Within r2SCAN, F hopping between interstitial positions in Mo3Si [Pm-3n] (remark: not checked against measurements) is found to have an activation barrier for 3D migration neglecting zero-point vibrational energy of 0.38 eV and a zero-point-corrected energy barrier to three-dimensional migration of 0.36 eV. F hopping between interstitial positions in Pt [Fm-3m] was studied in PBEsol on rescaled r2SCAN geometries (remark: not checked against measurements; run without spin, though r2SCAN would give the crystal moments), where its activation barrier for 3D migration neglecting zero-point vibrational energy equals 0.73 eV and its Em for 3D diffusion (incl. r2SCAN ZPE) equals 0.72 eV. Within r2SCAN on rescaled RPBE geometries, B hopping between interstitial positions in Co [Fm-3m] (ferromagnetically ordered) (remark: the same calculation in RPBE missed its lab check on diffusivities; this functional tends to overestimate metals' moments) is found to have an activation barrier for 3D migration neglecting zero-point vibrational energy of 1.30 eV and an activation energy for three-dimensional migration including RPBE zero-point energy of 1.27 eV. Within PBEsol on rescaled r2SCAN geometries, Cl hopping between interstitial positions in ZrN [Fm-3m] (in its equilibrium configuration Cl kicks out a host N atom and occupies its site) (remark: not checked against measurements; the small cell strains the interstitial, raising its energy; the small cell strains the saddle, raising its energy) is found to have an activation barrier for 3D migration neglecting zero-point vibrational energy of 2.18 eV and an Em for 3D diffusion (incl. r2SCAN ZPE) of 2.17 eV. Within RPBE on rescaled r2SCAN geometries, H hopping between interstitial positions in Nb [Im-3m] (remark: the same calculation in r2SCAN missed its lab check on activation energies) is found to have an activation barrier for 3D migration neglecting zero-point vibrational energy of 0.15 eV and an Em for 3D diffusion (incl. r2SCAN ZPE) of 0.10 eV. Cl hopping between interstitial positions in CoAl [Pm-3m] was studied in PBEsol on rescaled r2SCAN geometries (remark: not checked against measurements; run without spin, though r2SCAN would give the crystal moments; the small cell strains the interstitial, raising its energy; the small cell strains the saddle, raising its energy), where its activation barrier for 3D migration neglecting zero-point vibrational energy equals 0.31 eV and its Em for 3D diffusion (incl. r2SCAN ZPE) equals 0.29 eV. Within PBEsol on rescaled r2SCAN geometries, B migration by the interstitial mechanism in Ru [P63/mmc] (remark: the same calculation in r2SCAN missed its lab check on diffusivities) is found to have an activation barrier for 3D migration neglecting zero-point vibrational energy of 2.10 eV and an Em for 3D diffusion (incl. r2SCAN ZPE) of 2.06 eV. Within r2SCAN, O hopping between interstitial positions in AuAl2 [Fm-3m] (remark: not checked against measurements) is found to have an activation barrier for 3D migration neglecting zero-point vibrational energy of 0.29 eV and a zero-point-corrected energy barrier to three-dimensional migration of 0.27 eV.